Computed values

## C24H40O6 in P-1
r2SCAN+rVV10 results
volume per atom: 8.2 Å³/atom

## Mg5Au2 in C2/c
r²SCAN results
volume per atom: 20.2 Å³/atom